orthorhombic RuAs2(010) on orthorhombic BaCl2(001) | r²SCAN+rVV10 | work of separation: 0.37 J/m² | shortest nearest-neighbor distance across the interface: 2.63 Å | interface dipole (ID): 0.73 eV